orthorhombic SrSnO3 (space group Pnma, no. 62); DFT (r2SCAN); computed electronic band gap: 2.20 eV [measured: optical gap 4.06 eV (perovskite)]
2H-WS2; hybrid DFT (HSE06); computed electronic band gap: 1.58 eV [measured: band gap 1.4 eV (bulk, indirect)]
NiSi (space group Pnma, no. 62), keeping the PtSi lattice; DFT-PBEsol; computed electronic band gap: 0.00 eV
InSe (space group R3m, no. 160); HSE06@PBE; computed electronic band gap: 0.89 eV [measured: band gap 1.32 eV (rhombohedral, indirect)]
NaMgP (space group P4/nmm); DFT-PBEsol; computed electronic band gap: 1.62 eV
InAl5P6 (space group Pmm2); GW (G₀W₀@PBE); computed electronic band gap: 2.04 eV
AuFeOTe (space group Cmme, no. 67); DFT-PBE; computed electronic band gap: 0.00 eV
AgThCuS3 (space group Cmcm, no. 63); DFT-PBEsol; computed electronic band gap: 1.59 eV
BeSe (space group Fm-3m, no. 225); DFT (LDA) (remark: doubtful: the gap is so narrow that the bands may be crossed or inverted); computed electronic band gap: 0.04 eV [measured: BeSe (adamantine, F-43m): band gap 4.3 eV (300 K)]
Li4InVO6 (space group Cm), +1% biaxial strain in the (001) plane; PBE0; computed electronic band gap: 4.88 eV
Na2Al2SiPb (space group P4mm, no. 99); revTPSS; computed electronic band gap: 0.00 eV
Mg2Pb4S5Se (space group P3m1, no. 156), keeping the Mg2Cd4S5Se lattice; HSE06@PBE; computed electronic band gap: 1.04 eV
In2PSb (space group P3m1, no. 156); HSEsol; computed electronic band gap: 0.00 eV
Al4P3N (space group P-43m, no. 215); HSE06@PBE; computed electronic band gap: 1.30 eV
GeSi3O8 (space group Cmmm, no. 65), ε_biax = +0.5% in the (001) plane; HSE06@PBE; computed electronic band gap: 5.86 eV
Y2GeSiO7 (space group C2/m, no. 12); HSE06@PBE; computed electronic band gap: 6.31 eV
ReMoS4, 2D form, uniaxial ΔL/L_0 = +1.6% along the in-plane direction orthogonal to a shortest lattice vector; PBE+rVV10L; computed electronic band gap: 0.00 eV
wurtzite AlSb (space group P63mc), at 0.5 GPa; HSE06+D3(BJ); computed electronic band gap: 1.64 eV [measured: AlSb (zincblende, F-43m) at ambient pressure: band gap 1.6 eV (0 K)]
c-BN; GW (G₀W₀@PBE); computed electronic band gap: 6.05 eV [measured: band gap 6.4 eV (zincblende, 300 K, indirect)]
HfNb3Si4 (space group Pm, no. 6), uniaxial strain ∥ [100]: -1.2%; DFT (LDA); computed electronic band gap: 0.00 eV
CuAlTe2, 2D form, uniaxial ΔL/L_0 = +3% along the in-plane direction orthogonal to a shortest lattice vector; HSEsol; computed electronic band gap: 1.67 eV
Ca2ZnO3 (space group P-6m2, no. 187); DFT (r2SCAN); computed electronic band gap: 1.90 eV
HfNbTa2Mo4 (space group P4/mmm, no. 123); AM05; computed electronic band gap: 0.00 eV
MoCu2Al (space group P4/mmm, no. 123); DFT-PBE; computed electronic band gap: 0.00 eV
TiWO5 (space group Pmn21, no. 31), ε_biax = +1% in the (001) plane; HSEsol; computed electronic band gap: 2.58 eV
GaB5N4As2 (space group P3m1, no. 156), at 2 GPa; DFT (LDA); computed electronic band gap: 0.00 eV
ZrTi4N5 (space group C2/m, no. 12), uniaxial strain ∥ [010]: -3%; DFT-PBE; computed electronic band gap: 0.00 eV
BaBiO2Br (space group I4mm, no. 107), [110] axis strained by +2%, remaining dimensions unchanged; GLLB-SC; computed electronic band gap: 3.68 eV
Mg4Zn3O7 (space group R-3m, no. 166); DFT (LDA); computed electronic band gap: 2.13 eV
MgZn7O8 (space group P3m1, no. 156); GLLB-SC; computed electronic band gap: 2.58 eV
PtS2, sheet; hybrid DFT (HSE06); computed electronic band gap: 2.73 eV
SnGeSiN4 (space group Pm, no. 6), (100)-plane biaxial strain: -1.5%, cell clamped out of plane; DFT-PBE; computed electronic band gap: 1.52 eV